Formula  Space group  Case  Functional  Remark  Result
cubic Ni3Si  Pm-3m  Al atom occupying a Si lattice site  RPBE on r2SCAN geometries  not checked against measurements  Al impurity formation energy, referenced to bulk Al and bulk Si 0.00 eV
hexagonal MoP  P-6m2  Pt atom occupying a P lattice site, chemical potentials bounded by the elemental phases or spontaneous vacancy formation, competing compounds not considered  r2SCAN  not checked against measurements  heat of solution of bulk platinum at the Mo-rich limit 1.70 eV; heat of solution of bulk platinum at the P-rich limit 3.11 eV